Calculated properties

* Gd-Pd-In compound GdPdIn (space group P-62m): BEEF-vdW average DOS within approximately ±0.2 eV of the Fermi level 0.749 states/eV per atom, spin polarisation near the Fermi level -9.49 %, maximum spin magnetic moment on a single atom 6.783 μB
* Mg3PdIn (space group C2/m), (100) surface, 10.2 Å film: GGA-PBEsol (remark: doubtful) average DOS within approximately ±0.2 eV of the Fermi level 0.384 states/eV per atom
* Sc-Zn-Sn compound Sc2Zn2Sn (space group P4/mbm): r2SCAN+SOC (remark: doubtful) average DOS within approximately ±0.2 eV of the Fermi level 0.424 states/eV per atom
* scandium tin oxide (Sc3SnO) (space group P4/mbm): MGGAC average DOS within approximately ±0.2 eV of the Fermi level 0.606 states/eV per atom
* Ba-Sr-Pd compound Ba2Sr3Pd (space group Immm), (100) surface plane, 8.8 Å film: HSE average DOS within approximately ±0.2 eV of the Fermi level 0.727 states/eV per atom
* Sc-Ru-Pd compound Sc2RuPd (space group P4/mmm): r2SCAN+SOC average DOS within approximately ±0.2 eV of the Fermi level 0.274 states/eV per atom, average band velocity magnitude at EF 5.395 10⁵ m/s
* Au-In-Bi compound AuIn6Bi2 (space group P2/m): r2SCAN+rVV10 average DOS within approximately ±0.2 eV of the Fermi level 0.408 states/eV per atom
* Ru-Ir compound RuIr4 (space group I4/m): SCAN+rVV10 average DOS within approximately ±0.2 eV of the Fermi level 0.813 states/eV per atom
* (100)-oriented stannite Cu2FeSnS4 surface, 5.4 Å film: LDA (remark: not the ground state) average DOS within approximately ±0.2 eV of the Fermi level 0.676 states/eV per atom, spin polarisation near the Fermi level -6.35 %, maximum spin magnetic moment on a single atom 2.442 μB
* lanthanum nickel germanide (LaNiGe3) (space group I4mm), (100) surface plane, 8.7 Å film: GGA-PBEsol (remark: doubtful) average DOS within approximately ±0.2 eV of the Fermi level 0.295 states/eV per atom
* Ag-In compound Ag3In (space group I4/mmm): optB88-vdW average DOS within approximately ±0.2 eV of the Fermi level 0.307 states/eV per atom, average band velocity magnitude at EF 11.88 10⁵ m/s
* chromium gallium carbide (Cr2GaC) (space group R-3m), (11-20) surface plane, 7.1 Å film: r²SCAN average DOS within approximately ±0.2 eV of the Fermi level 0.583 states/eV per atom, spin polarisation near the Fermi level 18.40 %, maximum spin magnetic moment on a single atom 2.954 μB